We ran PBEsol on the (100) face of Mn2BaPAs [I4mm] (3.8 Å film) and found that its surface energy per unit area is 1.29 J m⁻².